{"formula": "Mg2SnGeN4", "sg": "Pmn21", "case": "Mg vacancy", "xc": "DD-RSH-CAM", "charge-state transition level (4+/3+) referenced to the VBM [eV]": 0.51, "charge-state transition level (4+/3+) under the CBM [eV]": 2.78}
{"formula": "cubic AgF6Sb", "sg": "Ia-3, #206", "case": "germanium-on-antimony substitution", "xc": "r2SCAN with HSE06 band edges", "remark": "further charges may be stable", "acceptor ionization energy (0/−) [eV]": 1.46, "charge-state transition level (0/−) under the CBM [eV]": 2.27}
{"formula": "orthorhombic MgNb2O6", "sg": "Pbcn, #60", "case": "oxygen vacancy, 8d site (0.08, 0.12, 0.59)", "xc": "DFT-HSE06", "remark": "further charges may be stable", "charge-state transition level (−/2−) referenced to the VBM [eV]": 4.64, "charge-state transition level (−/2−) under the CBM [eV]": 0.67}
{"formula": "tetragonal AgAlCd2O4", "sg": "I-42m, #121", "case": "cobalt-on-aluminum substitution", "xc": "r2SCAN with HSE06 band edges", "charge-state transition level (+/0) referenced to the VBM [eV]": 1.16, "donor ionization energy (+/0) [eV]": 0.20}
{"formula": "monoclinic Ag4Rb2S3", "sg": "C2/m, #12", "case": "barium-on-rubidium substitution, Wyckoff position 4i (0.31, 0, 0.16)", "xc": "r2SCAN with HSE06 band edges", "charge-state transition level (+/0) referenced to the VBM [eV]": 0.92, "donor ionization energy (+/0) [eV]": 0.02}
{"formula": "monoclinic Ga2Na8O7", "sg": "P21/c, #14", "case": "sodium vacancy, 4e site (0.16, 0.5, 0.48)", "xc": "r2SCAN with HSE06 band edges", "remark": "further charges may be stable", "acceptor ionization energy (0/−) [eV]": 1.64, "charge-state transition level (0/−) under the CBM [eV]": 2.34}
{"formula": "triclinic BaF12Sb2", "sg": "P-1, #2", "case": "fluorine vacancy, Wyckoff position 2i (0.46, 0.78, 0.09)", "xc": "r2SCAN+rVV10 with HSE06 band edges", "remark": "further charges may be stable", "charge-state transition level (+/0) referenced to the VBM [eV]": 4.91, "donor ionization energy (+/0) [eV]": 2.48, "acceptor ionization energy (0/−) [eV]": 5.50, "charge-state transition level (0/−) under the CBM [eV]": 1.89}
{"formula": "rhombohedral Ag3As2K3", "sg": "R-3m, #166", "case": "interstitial arsenic", "xc": "DFT-HSE06", "charge-state transition level (+/0) referenced to the VBM [eV]": 0.17, "donor ionization energy (+/0) [eV]": 1.47, "acceptor ionization energy (0/−) [eV]": 1.09, "charge-state transition level (0/−) under the CBM [eV]": 0.55}
{"formula": "strontianite (CO3Sr)", "sg": "Pnma, #62", "case": "hydrogen in an interstitial position", "xc": "DFT-HSE06", "charge-state transition level (+/−) referenced to the VBM [eV]": 3.65, "charge-state transition level (+/−) under the CBM [eV]": 2.79}
{"formula": "Sr3Al2As4", "sg": "C2/c", "case": "Al vacancy", "xc": "r2SCAN+rVV10 with HSE06 band edges", "remark": "further charges may be stable", "charge-state transition level (3+/+) referenced to the VBM [eV]": 0.07, "charge-state transition level (3+/+) under the CBM [eV]": 1.71, "charge-state transition level (2−/3−) referenced to the VBM [eV]": 0.82, "charge-state transition level (2−/3−) under the CBM [eV]": 0.95}
{"formula": "alpha-Al2O3", "sg": "R-3c", "case": "N on O's site next to a vacancy of Al", "xc": "PBE0", "remark": "N_O–v_Al(+2) can rearrange into a lower defect; N_O–v_Al(+1) can rearrange into a lower defect; N_O–v_Al can rearrange into a lower defect", "charge-state transition level (2+/+) referenced to the VBM [eV]": 2.39}
{"formula": "TiNb2O7", "sg": "Cm", "case": "O vacancy, site 2a at 0.54 0 0.55", "xc": "r2SCAN with HSE06 band edges", "remark": "further charges may be stable; By its imaginary polar vibration the perfect crystal would distort at 0 K, and these numbers are for the undistorted form", "charge-state transition level (2+/+) referenced to the VBM [eV]": 3.49, "charge-state transition level (2+/+) under the CBM [eV]": 0.04}
{"formula": "monoclinic Al3GaN4", "sg": "Cm, #8", "case": "nitrogen vacancy, 2a site at (0.44, 0, 0.76)", "xc": "DD-RSH-CAM", "acceptor ionization energy (0/−) [eV]": 4.86, "charge-state transition level (0/−) under the CBM [eV]": 0.79, "charge-state transition level (−/2−) referenced to the VBM [eV]": 5.65, "charge-state transition level (−/2−) under the CBM [eV]": 0.00}
{"formula": "orthorhombic Ca2O4Sn", "sg": "Pbam, #55", "case": "interstitial tin", "xc": "DD-RSH-CAM", "remark": "further charges may be stable", "charge-state transition level (4+/3+) referenced to the VBM [eV]": 3.63, "charge-state transition level (4+/3+) under the CBM [eV]": 2.33, "charge-state transition level (3+/2+) referenced to the VBM [eV]": 3.63, "charge-state transition level (3+/2+) under the CBM [eV]": 2.32, "charge-state transition level (2+/+) referenced to the VBM [eV]": 4.31, "charge-state transition level (2+/+) under the CBM [eV]": 1.64}
{"formula": "orthorhombic O3Sb2", "sg": "Pccn, #56", "case": "tin-on-antimony substitution", "xc": "DD-RSH-CAM", "charge-state transition level (+/0) referenced to the VBM [eV]": 0.96, "donor ionization energy (+/0) [eV]": 2.89, "acceptor ionization energy (0/−) [eV]": 1.24, "charge-state transition level (0/−) under the CBM [eV]": 2.61}
{"formula": "orthorhombic AsInS3", "sg": "Pnma, #62", "case": "arsenic vacancy", "xc": "DFT-HSE06", "remark": "further charges may be stable", "charge-state transition level (+/−) referenced to the VBM [eV]": 1.31, "charge-state transition level (+/−) under the CBM [eV]": 0.35, "charge-state transition level (−/3−) referenced to the VBM [eV]": 1.38, "charge-state transition level (−/3−) under the CBM [eV]": 0.28}